Calculated properties

Crystal  Case  Theory  Remark  Result
interstitial carbon near the interface of nitridated SiO2 on 4H-polytype SiC(11-20)  depth 0.9 Å on the 4H-SiC side of interface 2, 1-C/2-Si bonded at q = +2, 4-fold Si bonded at q = -2  DFT (r2SCAN)  one site in one model; the defect moves or rebonds away from this site; the same calculation in HSE06 missed its lab check  +1/0 trap level above the valence band edge of 4H-SiC 0.82 eV
C on Si's site near the interface of Al2O3 on 4H-SiC(0001)  0.6 Å into the 4H-SiC from interface 2, the C face, (000-1), of 4H-SiC against Al2O3, at a site bonded to 4 C  hybrid DFT (HSE06)  one site in one model; a metastable level; includes a wider rearrangement of the stack; this method missed its lab check  +2/-1 trap level above the valence band edge of 4H-SiC 1.56 eV; +1/0 trap level above the valence band edge of 4H-SiC 1.74 eV; EC − ε(+1/0) of 4H-SiC 1.40 eV; ε(+1/0) − E_VBM, a-Al2O3 4.20 eV; energy from the +1/0 transition level up to the amorphous Al2O3 CBM 1.24 eV; 0/-1 trap level above the valence band edge of 4H-SiC 1.40 eV